DFT results

A (100)-oriented slab of intermetallic MnCoSn4 (~10 Å thick) was studied in hybrid DFT (HSE06), where its calculated bandgap equals 0.00 eV.